Cd2Zn2SeTe3 [P3m1, #156], Bi_Te center (site 2 of 3), sublattice concentration 1/12 by r2SCAN+D3(BJ)-ATM → substitutional energy 1.92 eV
orthorhombic AgCNS [Pnnm], Ge substituting for S, 1 in 8 by DFT-r2SCAN → substitutional energy 2.01 eV
Zr3InN2 [P63/mmc, #194], C_N center, sublattice concentration 1/12 by DFT-HSE06 → substitutional energy 1.35 eV
Ba4N2F [R-3m], O substituting for N, 1 in 8 by DFT-PBEsol → substitutional energy -3.56 eV
Cd2Hg5Te7 [I-4m2, #119], Tl_Hg center (site 1 of 3), sublattice concentration 1/10 by DFT-HSE06 (remark: doubtful) → substitutional energy 0.63 eV
Pt5Se6Te4 [P3m1, #156], Cl_Se center (site 4 of 6), sublattice concentration 1/18 by rVV10 → substitutional energy 0.00 eV
YSc2Al [P4mm], In substituting for Al, 1 in 8 by DFT-r2SCAN → substitutional energy -0.19 eV
In2GaP2As [Cm, #8], Ge_P center (site 2 of 4), sublattice concentration 1/12 by PET-MAD-S 1.6 (machine-learned potential) → substitutional energy 1.52 eV
TaIr2Cu [I4/mmm, #139], Pd_Ir center, sublattice concentration 1/16 by PET-OMAD-S (machine-learned potential) → substitutional energy 0.00 eV
FePt3 [P4/mmm, #123], Nb_Fe center, sublattice concentration 1/8 by r2SCAN+rVV10 → substitutional energy -1.95 eV
hexagonal gallium(III) sulfide, Na_Ga center (site 2 of 2), sublattice concentration 1/12 by WC (remark: doubtful: it includes the strain energy of another functional's geometry) → substitutional energy 0.41 eV
La2YScO6 [R3, #146], Ba_La center (site 2 of 2), sublattice concentration 1/6 by DFT-PBEsol → substitutional energy 3.97 eV
KNaS [Pnma], I substituting for S, 1 in 8 by DFT (LDA) (remark: doubtful: it includes the strain energy of another functional's geometry) → substitutional energy 1.54 eV
black phosphorus (P), Br_P center, sublattice concentration 1/24 by rev-vdW-DF2 → substitutional energy 1.73 eV
InGaSe2 [Pmma, #51], Cd_In center, sublattice concentration 1/8 by MACE-MPA-0+D3(BJ) (machine-learned potential) → substitutional energy 0.48 eV
molybdenum(VI) oxide-II, Co_Mo center, sublattice concentration 1/8 by r2SCAN-L (remark: doubtful: it includes the strain energy of another functional's geometry) → substitutional energy 7.28 eV
MgMn5O8 [I-4m2, #119], Fe_Mn center (site 1 of 2), sublattice concentration 1/10 by DFT-r2SCAN (remark: not the ground state) → substitutional energy 1.52 eV
Sc2In3AlN6 [P31m, #157], As_N center (next to 3 In and 1 Sc), sublattice concentration 1/18 by PET-OMat-S+D3(BJ) (machine-learned potential) → substitutional energy 2.14 eV
Mg9LaSc2 [C2/m, #12], Ti_Sc center, sublattice concentration 1/6 by DFT-r2SCAN → substitutional energy 0.79 eV
MgTi3N [R-3m, #166], Hf_Ti center, sublattice concentration 1/21 by PET-OMAD-S (machine-learned potential) → substitutional energy 0.23 eV
rock-salt ZrC [Fm-3m], F substituting for C, 1 in 16 by PET-MAD-S 1.6 (machine-learned potential) → substitutional energy -4.20 eV
CaZnAl [C2/m], Mg substituting for Zn, 1 in 12 by DFT-r2SCAN → substitutional energy 0.42 eV
CaCo2BP [I4mm, #107], Mn_Co center, sublattice concentration 1/10 by DFT-PBEsol → substitutional energy 0.34 eV
Cs2K2OsO4 [C2/m, #12], In_Os center, sublattice concentration 1/4 by r2SCAN+D3(BJ)-ATM → substitutional energy 0.66 eV
Ni6SbTe2 [I4mm, #107], Br_Te center (8-fold site), sublattice concentration 1/8 by PET-MAD-S 1.6 (machine-learned potential) → substitutional energy 1.19 eV
super-Cmcm indium antimonide, Ti_In center (site 1 of 2), sublattice concentration 1/12 by DFT-r2SCAN → substitutional energy 0.51 eV
γ-Ba4Ta2O9 [P63/m, #176], Sc_Ta center, sublattice concentration 1/4 by DFT-PBEsol → substitutional energy 4.56 eV
In2Ga3P2Sb3 [Cm], Mg substituting for In (next to 2 P and 2 Sb), 1 in 6 by MS0 (remark: doubtful: it includes the strain energy of another functional's geometry) → substitutional energy -0.52 eV
Hf2PdNiSi4 [Pm, #6], Ge_Si center (site 4 of 4), sublattice concentration 1/16 by vdW-DF-C09 (remark: doubtful: it includes the strain energy of another functional's geometry) → substitutional energy 0.20 eV
double perovskite Ba2YSbO6 [Fm-3m, #225], In_Y center, sublattice concentration 1/4 by SG4 → substitutional energy 5.35 eV
TiPd2 [I4/mmm, #139], Sb_Pd center, sublattice concentration 1/18 by DFT-PBEsol → substitutional energy -0.45 eV
V4In2CN [P-3m1, #164], O_C center, sublattice concentration 1/4 by DFT-PBEsol → substitutional energy -1.74 eV